Sr3Sm2PuN6 (strontium samarium plutonium nitride) in C2/m, #12
functional: r2SCAN
remark: 4f levels left out
formation energy relative to the convex hull: 3 meV per atom
ρ: 7.40 g/cm^3
total magnetic moment without the 4f contribution: 2 μB per formula unit